crystal & system & method & remark & result \\
\hline
pristine Cu(111) & Sn atom (in C6H18N3Sn; bonded to 3 N, and to 3 Cu of the surface) of reacted Sn(NMe2)4 (split into C6H18N3Sn (on Cu) and C2H6N (on Cu)), coverage 0.67 per nm² & r2SCAN ΔSCF on r2SCAN+rVV10 geometries & its lab check passed, but had no case like this; its calibration, in a metal, may not carry over; other products may be lower & core-level Sn 3d5/2 binding energy (from the Fermi level, calibrated to one measured line) 485.43 eV \\
amorphous InGa$_3$Zn$_2$O$_8$ capped with amorphous Al$_2$O$_3$ & added Sn atom (bonded to 3 O at 2.07 to 2.28 Å; 0.8 Å into the amorphous InGa3Zn2O8 from the interface) at Sn on Ga's site with added H (charge 0; 1.1 Å into the amorphous InGa3Zn2O8 from the interface) in a stack & PBEsol ΔSCF on HSE06 geometries & atoms' shifts narrowly missed their lab check; one small model of the interface & core-level Sn 3d5/2 binding energy (from the valence band maximum of amorphous InGa3Zn2O8, calibrated to one measured line) 484.69 eV \\
NiSi(010) (clean surface, Pnma indexing, b = shortest axis) & Sn atom (bonded to 4 N, and to Si and Ni of the surface) of intact adsorbed Sn(NMe2)4, coverage 0.44 per nm² & RPBE ΔSCF on r2SCAN+rVV10 geometries & its lab check passed, but had no case like this; the thin slab distorts; the surface is metastable, as it has a lower form; its calibration, in a metal, may not carry over; at best metastable, as a reacted form is lower & core-level Sn 3d5/2 binding energy (from the Fermi level, calibrated to one measured line) 485.14 eV \\
hydroxylated wurtzite ZnO(0001), with 5.6 bridging OH per nm² & Sn atom (in C5H15N2Sn; bonded to 2 N and C, and to 2 O of the surface) of the adsorbed product of the step O-H* + SnMe(NMe2)3 → O-SnMe(NMe2)2* + HNMe2, coverage 0.92 per nm² & r2SCAN ΔSCF on r2SCAN+rVV10 geometries & its lab check passed, but had no case like this; the slab has an unscreened polarization field; the slab's own field lowers the top's lines by roughly 0.2 eV against the substrate's; its calibration, in a metal, may not carry over; the product may have lower forms & core-level Sn 3d5/2 binding energy (from the vacuum level of the adsorbate-free surface, calibrated to one measured line) 489.15 eV \\
distorted cubic TaN(100) without adsorbates & Sn atom (in C6H18N3Sn; bonded to 3 N, and to Ta of the surface) of reacted Sn(NMe2)4 (split into C6H18N3Sn (on Ta) and C2H6N (on Ta)), coverage 0.65 per nm² & PBEsol ΔSCF on r2SCAN+rVV10 geometries & its lab check passed, but had no case like this; the thin slab distorts; the surface is metastable, as it has a lower form; the slab is probably too thin, so it may be 0.4 eV off; its calibration, in a metal, may not carry over; other products may be lower & core-level Sn 3d5/2 binding energy (from the Fermi level, calibrated to one measured line) 486.30 eV \\
SiO$_2$(101) (α-cristobalite, 4.9 NH$_2$ nm⁻²) & Sn atom (in C6H18N3Sn; bonded to 3 N, and to N of the surface) of the adsorbed product of the step N-H* + Sn(NMe2)4 → N-Sn(NMe2)3* + HNMe2, coverage 0.61 per nm² & PBEsol ΔSCF on r2SCAN+rVV10 geometries & its lab check passed, but had no case like this; one of several forms of this termination; the surface is metastable, as it has a lower form; its calibration, in a metal, may not carry over; the product may have lower forms & core-level Sn 3d5/2 binding energy (from the vacuum level of the adsorbate-free surface, calibrated to one measured line) 490.56 eV \\